Computed values

| compound | symmetry | theory | shear modulus [GPa] | Young's modulus [GPa] |
|---|---|---|---|---|
| potassium lead selenide KPb₄Se₅ | C2/m | r²SCAN+rVV10 | 18 | 47 |
| CaBi4O8 | P-1 | r2SCAN | 28 | 72 |
| Nb-Mo compound Nb₅Mo | C2/m | r2SCAN | 27 | 78 |
| Ca3Rh4Sn4 | I-43m | r2SCAN | 26 | 71 |
| Ti-Ni-Zn compound Ti₃NiZn₂ | P4mm | r2SCAN | 64 | 167 |
| Nd2Ni2In | P4/mbm | r2SCAN | 33 | 86 |
| copper silicide Cu₈Si | Cmcm | r2SCAN | 56 | 152 |
| indium tungsten oxide InWO₄ | P-1 | PBEsol | 72 | 189 |